Calculated properties

Si on O's site in α-Al2O3 (R-3c) (in the growth that favours it most, with chemical potentials relative to the elements of 0 eV for Si and -5.51 eV for O) was studied in r2SCAN with HSE06 band edges (remark: not checked against measurements), where its formation energy with Fermi level at valence band top (charge +2) equals -0.66 eV, its formation energy with Fermi level at valence band top (charge +1) equals 4.16 eV, its formation energy with Fermi level at valence band top (charge 0) equals 9.21 eV, its formation energy with Fermi level at valence band top (charge -1) equals 14.83 eV and its formation energy with Fermi level at valence band top (charge -2) equals 21.60 eV.

the gas-phase dissociative ionization e⁻ + Mo(CO)(PMe3) → Mo(CO)⁺ + PMe3 + 2 e⁻ was studied in ωB97M-V//ωB97X-D3(BJ) (remark: not checked against measurements; far from the other functionals), where its thermochemical threshold energy at 0 K equals 7.64 eV.